First-principles data

compound, case, functional, remark, result
Si(100)-(2×1) with a monolayer of hydrogen (one H on every dimerized Si), "reaction Si-H* + GaEt3 → Si-GaEt2* + C2H6 (ligand exchange on a hydrogen-ended surface), 1.18 nm² supercell", r2SCAN+rVV10, -, "ZPE correction to the activation energy relative to the adsorbed state -0.02 eV; ΔZPE (separated reactants → transition state) -0.01 eV; vibrational zero-point contribution to the adsorption energy ΔE_ads in the pre-reaction complex 0.01 eV; zero-point contribution to the reaction energy, with reactants and products each at infinite separation 0.09 eV"
one adsorbed Cu atom at a B-type step (triangular microfacet) of Cu(111) with an alternating Cu–Si step edge, -, transition-state theory on r2SCAN+rVV10, this method missed its lab check on barriers; the added element's arrangement is assumed, "interlayer mass-transport rate per path, hopping mechanism, downward, at 25 °C 2.2e+06 s⁻¹; interlayer mass-transport rate per path, hopping mechanism, downward, at 100 °C 3.5e+07 s⁻¹; interlayer mass-transport rate per path, hopping mechanism, downward, at 250 °C 8.3e+08 s⁻¹; interlayer mass-transport rate per path, hopping mechanism, downward, at 400 °C 4.8e+09 s⁻¹"
gas-phase DEA pathway from CF₃SO₃H to the fragment anion CF₃⁻ and its neutral counterpart SO₂(OH), parent molecule: trifluoromethanesulfonic acid, ωB97M-V//ωB97X-D3(BJ), not checked against measurements, thermochemical threshold at 0 K 1.10 eV
"hydroxylated monoclinic HfO2(-111), with 2.3 terminal OH and 2.3 bridging OH per nm²", "O atom (bonded to C) of intact adsorbed CO, coverage 0.76 per nm²", r2SCAN ΔSCF on r2SCAN+rVV10 geometries, "its lab check passed, but had no case like this", ΔBE_initial(O 1s) vs. substrate peak 3.71 eV
amorphous indium gallium zinc oxide with an atomic ratio of In:Ga:Zn = 2:1:2, "O atom (bonded to 2 In and 2 Zn at 1.97 to 2.29 Å), defect-free quenched configuration #4", r²SCAN, such values missed their lab check; a learned potential made the glass, ¹⁷O QCC (C_Q) 2.46 MHz; electric field gradient asymmetry parameter 0.67
the gas-phase dissociation HCNH⁻ → NH⁻ + CH, parent molecule: iminomethyl radical, ωB97M-V//ωB97X-D3(BJ), not checked against measurements, dissociation energy D_0 7.09 eV
thermal ALD cycle TaCl₅ → purge → Al(CH₃)₃ → purge → H₂ → purge for Al₃Ta on the Al-terminated (110) surface of Al₃Ta, "doses: 10 Pa for 2 s then 100 Pa for 10 s then 100 Pa for 10 s, with 5 s purges", a mean-field microkinetic model on r2SCAN+rVV10//rev-vdW-DF2 (worse than guessing on published processes), "this model missed its lab check; saturation is unsure, as dense layers rebuild the surface; no growth of Al3Ta; that may be false, as this functional puts deposition too far uphill; not yet steady", "net GPC (Al, 100 °C) -0.046 atoms/nm²; net GPC (Ta, 100 °C) 0.026 atoms/nm²"
amorphous Si₃N₄ surface with 4.3 NH₂ nm⁻² and 4.3 NH nm⁻², "reaction N-H* + MoCl5 → N-MoCl4* + HCl at a full inhibitor layer of pivalic acid (bound by tBuCOOH + NH2* → C5H9O2* + NH3; 3.4 per nm²), 1.16 nm² supercell", HSE06-D3(BJ)//r2SCAN+rVV10, "not checked against measurements; from a constrained structure, not a true saddle; its edge-sharing tetrahedra may be unusually reactive; its electronic state is in doubt; one patch of a glass that a learned potential made; the slab has a lower form", surface reaction barrier starting from the adsorbed state 5.52 eV
α-cristobalite SiO₂(101) surface with 4.9 single silanol groups/nm², "reaction O-SiH3* + H → O-SiH2* + H2 (hydrogen abstraction by a radical; following O-H* + SiH3(NiPr2) → O-SiH3* + HNiPr2; the grafted Si is bonded to one O of the surface), 1.63 nm² supercell", transition-state theory on HSE06-D3(BJ)//r2SCAN+rVV10, not checked against measurements, log10 of the barrier-crossing rate in s⁻¹ per vacant site from the gas phase at 100 °C and 1 Torr 5.4; log10 of the barrier-crossing rate in s⁻¹ per vacant site from the gas phase at 200 °C and 1 Torr 5.5; log10 of the barrier-crossing rate in s⁻¹ per vacant site from the gas phase at 300 °C and 1 Torr 5.5; log10 of the barrier-crossing rate in s⁻¹ per vacant site from the gas phase at 400 °C and 1 Torr 5.5
atomic P adsorbed on Si-terminated TaSi2(10-12), -, RPBE//rev-vdW-DF2, the same calculation in rev-vdW-DF2 missed its lab check, ΔE_form (ref. PH₃(g) and H₂(g)) -1.08 eV
vacant O site in amorphous In–Zn oxide (In:Zn = 1:2), "156-atom model no. 7, EF = E_CBM, chemical potential from ½O₂", HSE, a learned potential made the glass; not checked against measurements; corrected for the glass's own relaxation, E_f at the most stable site (q = +2) 1.38 eV; E_f at the most stable site (q = 0) 2.70 eV
"N2 adsorbed on AlN(0001), with NH2 on three in four of the top Al atoms and NH3 on the rest", "coverage 1.00 per nm², intact", r2SCAN+rVV10, the slab has an unscreened polarization field, "surface deformation energy 0.00 eV; ΔE_def of the adsorbate 0.00 eV; interaction energy of adsorbate and substrate frozen in their adsorbed geometries -0.11 eV; ΔEc,nl on adsorption (nonlocal dispersion term) -0.08 eV; ΔZPE_ads 0.01 eV; highest harmonic wavenumber of the adsorbate 2424 cm⁻¹"
pristine am-InGaZnO₄ surface, "surface O atom (bonded to 2 Zn, and to C of the adsorbate; 0.8 Å below the adsorbate-free surface's top heavy atom) beside intact adsorbed hexafluorobutadiene, adsorption density 0.86 nm⁻²", r2SCAN ΔSCF on r2SCAN+rVV10 geometries, "its lab check passed, but had no case like this; one small patch, and a learned potential made the glass; a bond of the surface opens", O 1s XPS binding energy referred to the vacuum level of the surface before adsorption and calibrated to a single measured peak 538.43 eV; O 1s binding energy shift relative to the substrate peak 2.39 eV; ΔBE_initial(O 1s) vs. substrate peak 1.36 eV; final-state (screening) contribution to the O 1s binding energy shift from the substrate line 1.03 eV
"borophosphosilicate glass (Si₂₈B₆P₄O₇₅, B:P:Si = 3:2:14)", "one He atom, at one cell's bottleneck, in a ring of 5 Si, 1 B, 1 P and 7 O atoms, centred 2.23 Å from the nearest atom of the undisturbed glass, closest contact He to B 2.41 Å, at the transition state", r2SCAN+rVV10, the glass is a bond-switching model, maximum guest harmonic frequency in the frozen-host approximation 400 cm⁻¹; harmonic wavenumber ν̃ of the 2nd highest guest mode in a rigid glass matrix 200 cm⁻¹
amorphous In-Ga-Zn oxide (In:Ga:Zn = 5:1:6), "Zn atom (bonded to 4 O; 2.70 Å from the defect) at interstitial H (charge +1; as a hydroxyl; nearest metals Zn at 2.5 Å, In at 2.5 Å, Ga at 2.6 Å, Zn at 2.7 Å and Zn at 3.0 Å)", r²SCAN, such values missed their lab check; a learned potential made the glass; includes a lasting rearrangement of the glass, ⁶⁷Zn NMR quadrupolar coupling parameter C_Q 31.5 MHz; electric field gradient asymmetry parameter 0.27
0.25 ML O(hcp)-(2×2)/Ru(0001) + 15.9 F(ads) per nm², 1.01 nm² surface cell, r2SCAN+rVV10, "a rebuilt layer, which a real surface needn't reach", mean net atomic charge (Bader) of added F with 2 Ru neighbors -0.58 e; average F–Ru distance for added F with 2 bonded Ru neighbours 2.042 angstrom